Q: What does r2SCAN give for MgPb₃GeTe₅ (R3m) (remark: without LO-TO splitting)?
A: The highest Γ-point phonon frequency is 205 cm^-1.

Task: estimate the rVV10 result for ZrNI (P4/nmm) (remark: without LO-TO splitting).
Answer: highest Γ-point phonon frequency 640 cm^-1

Task: estimate the PBEsol result for LaAu2Si2 (I4/mmm) (remark: without LO-TO splitting).
Answer: highest Γ-point phonon frequency 427 cm^-1

Q: What does HSE06 give for Ta₃WCo₂ intermetallic (Fmm2) (remark: without LO-TO splitting)?
A: The highest Γ-point phonon frequency is 360 cm^-1.

Task: estimate the r2SCAN result for Fe₂Bi₂O₇ (iron bismuth oxide) (C2/m) (remark: doubtful; without LO-TO splitting).
Answer: highest Γ-point phonon frequency 657 cm^-1

Task: estimate the HSE06 result for CuInBi intermetallic (P6₃mc) (on the lattice of AuInBi) (remark: without LO-TO splitting).
Answer: highest Γ-point phonon frequency 122 cm^-1

Q: What does r2SCAN give for InAl3As2Sb2 (R3m) (on the lattice of InAl3P2Sb2) (remark: without LO-TO splitting)?
A: The highest Γ-point phonon frequency is 383 cm^-1.

Q: What does MACE-MPA-0 (machine-learned potential) give for BaIrPdO₆ (barium iridium palladium oxide) (P312) (remark: without LO-TO splitting)?
A: The highest Γ-point phonon frequency is 607 cm^-1.

Task: estimate the r2SCAN result for MoCs₂OBr₅ (I4mm) (remark: without LO-TO splitting).
Answer: highest Γ-point phonon frequency 978 cm^-1

Task: estimate the r2SCAN result for Zn₄HgSeTe₄ (Cm) (+1.5% biaxial strain in the (001) plane, other dimensions held) (remark: without LO-TO splitting).
Answer: highest Γ-point phonon frequency 197 cm^-1

Task: estimate the HSE06 result for SrAuSn (P4/nmm) (remark: without LO-TO splitting).
Answer: highest Γ-point phonon frequency 136 cm^-1

Task: estimate the PBEsol result for Mg₃CdSe₃Te (R3m) (remark: without LO-TO splitting).
Answer: highest Γ-point phonon frequency 291 cm^-1

Task: estimate the PET-OMAD-S (machine-learned potential) result for Sr₂PdPtSn₆ intermetallic (Amm2) (remark: without LO-TO splitting).
Answer: highest Γ-point phonon frequency 202 cm^-1

Q: What does HSE06 give for cesium lead bromide (CsPbBr₃) (R-3c) (+3% biaxial strain in the (0001) plane, other dimensions held) (remark: without LO-TO splitting)?
A: The highest Γ-point phonon frequency is 141 cm^-1.

Task: estimate the r2SCAN result for Ta₃V₂W intermetallic (Cmmm) (on the lattice of Ta3Nb2W) (remark: without LO-TO splitting).
Answer: highest Γ-point phonon frequency 217 cm^-1

Task: estimate the r2SCAN result for Ti₂Rh intermetallic (I4/mmm) (-0.5% biaxial strain in the (100) plane) (remark: without LO-TO splitting).
Answer: highest Γ-point phonon frequency 355 cm^-1

Task: estimate the r2SCAN result for barium aluminum niobate (Ba₂AlNbO₆) (Fm-3m) (at 6 GPa) (remark: without LO-TO splitting).
Answer: highest Γ-point phonon frequency 795 cm^-1

Q: What does MACE-MPA-0 (machine-learned potential) give for Ga₂Sb₂TeS₃Se₂ (P1) (on the lattice of Ga2Al2TeS3Se2) (remark: without LO-TO splitting)?
A: The highest Γ-point phonon frequency is 339 cm^-1.

Q: What does vdW-DF2 give for Sr₃PbO₄ (strontium lead oxide) (Amm2) (remark: without LO-TO splitting)?
A: The highest Γ-point phonon frequency is 280 cm^-1.

Task: estimate the PBEsol result for MgBaS₂O₈ (R-3) (+1.2% biaxial strain in the (10-10) plane) (remark: without LO-TO splitting).
Answer: highest Γ-point phonon frequency 1138 cm^-1

Task: estimate the PBEsol result for MgSc₃Pd₂ intermetallic (P4/mmm) (remark: without LO-TO splitting).
Answer: highest Γ-point phonon frequency 286 cm^-1

Q: What does LDA give for NaAuH₂ (sodium gold hydride) (R-3m) (remark: doubtful: it relaxed to a cell whose proportions differ from the given one's by over 8%; without LO-TO splitting)?
A: The highest Γ-point phonon frequency is 2157 cm^-1.

Q: What does SevenNet-0 (machine-learned potential) give for Hf₃C₂N (P-3m1) (+1.8% shear strain between [0001] and [1-100]) (remark: without LO-TO splitting)?
A: The highest Γ-point phonon frequency is 592 cm^-1.

Q: What does r2SCAN give for GaAlMg₂Li₂O₆ (C2) (remark: without LO-TO splitting)?
A: The highest Γ-point phonon frequency is 627 cm^-1.